Computed values

r2SCAN with HSE06 band edges predicts that a N(O) center in HfZrO4 (P-4m2) (Wyckoff site 2g, x = 0, y = 0.5, z = 0.7, growth conditions minimizing the defect's E_form) (remark: further charges may be stable) has a formation energy with Fermi level at valence band top (charge +1) of -0.29 eV. r²SCAN predicts that Sr2IrPt3As4 (P-4m2) has a field gradient Vzz (Ir) of -8.07 ×10²¹ V/m² and a field gradient's asymmetry (Ir) of 0.00. r2SCAN+rVV10 predicts that Al(001) on LaOCl(001) (matlockite structure) has a spacing of 3.40 Å. r²SCAN predicts that Sm5Ru2 (C2/c) has an energy above hull of 0.0 meV/atom. r2SCAN+rVV10 with HSE06 band edges predicts that Pnma PbBr2(100) on Pnma SrIn2O4(001) has a conduction offset (film less substrate) of -0.04 eV. r2SCAN+U predicts that Mg6CrVO8 (P4/mmm) has a field gradient Vzz (V) of -0.15 ×10²¹ V/m², a quadrupole coupling size (V) of 0.186 MHz and a highest NQR line (V) of 0.040 MHz. r²SCAN gives Au4InP10 (R3m) a lowest plasmon of 16.29 eV and a width of hyperbolic range of 0.00 eV. r2SCAN+U shifted to the HSE06 gap gives Ba3Mn2TaO9 (C2/m) a refractive index at 589 nm of 2.82. r²SCAN gives Rb6PaO6 (R-3) a Curie temperature of 37 K, a spin wave stiffness of 288 meV Å² and an exchange stiffness of 0.40 pJ/m. r2SCAN with HSE06 band edges predicts that a Ni(Ta) center in Sr2InTaO6 (P21/c) (growth conditions most conducive to defect formation) (remark: further charges may be stable) has a formation energy with Fermi level in mid gap of 0.39 eV. r2SCAN with HSE06 band edges predicts that a La(Ba) center in Ba2GaNbO6 (Fm-3m) (growth conditions most conducive to defect formation) (remark: further charges may be stable) has a formation energy with Fermi level in mid gap of -0.71 eV. HSE06 + SOC predicts that BaSrZnP2 (Cmc21) has a undoped Seebeck coefficient (b, 600 K) of 128 μV/K, a undoped Seebeck coefficient (c, 600 K) of -94 μV/K and a undoped Seebeck coefficient (c, 900 K) of -4 μV/K. r²SCAN predicts that Mo3Re in contact with amorphous silica (remark: a learned potential made the glass) has a unrelaxed work of separation of 1.928 J/m². r2SCAN with HSE06 band edges predicts that a F(S) center in Ruddlesden–Popper Nd2Ti2O5S2 (growth conditions most conducive to defect formation) (remark: further charges may be stable) has a formation energy with Fermi level at valence band top (charge 0) of 0.59 eV. HSE06 + SOC predicts that electron carriers in CaAl4Si2O10(OH)2 (Cc) has a Seebeck coefficient at 300 K (doping 1e+18 per cm³) of -386 μV/K, a Seebeck coefficient at 300 K (doping 1e+19 per cm³) of -198 μV/K and a Seebeck coefficient at 300 K (doping 1e+20 per cm³) of -59 μV/K. r2SCAN+rVV10 predicts that N/O site exchange in C2H6BaN8O4 (C2/c) (charge: 0) (remark: ends as another defect, in which a nearby atom has moved by 2.7 Å) has an energy to exchange two nearby atoms of 1.92 eV.